Simulation summary

Zn$_{3}$Lu$_{2}$Si (space group Fmmm) by HISS -> D(E) averaged from about 0.4 eV below to about 0.4 eV above E$_{F}$ 0.392 states/eV per atom
Pt$_{2}$Sn$_{3}$Se$_{10}$ (space group P-3m1), under biaxial strain of +2% in the (0001) plane, other dimensions fixed by r²SCAN+D3(BJ) -> D(E) averaged from about 0.4 eV below to about 0.4 eV above E$_{F}$ 0.116 states/eV per atom, E$_{strained}$ − E$_{unstrained}$ 9.897 meV/atom, mean in-plane stress (negative in compression) 3.209 GPa
Ni$_{9}$Co$_{2}$As (space group P4/mmm), biaxially strained by -2.4% in the (001) plane by r2SCAN -> D(E) averaged from about 0.4 eV below to about 0.4 eV above E$_{F}$ 0.936 states/eV per atom, spin polarization around the Fermi energy -65.18 %, maximum spin magnetic moment on a single atom 2.014 μB
FeTaP (space group Pnma) by PBEsol -> D(E) averaged from about 0.4 eV below to about 0.4 eV above E$_{F}$ 0.428 states/eV per atom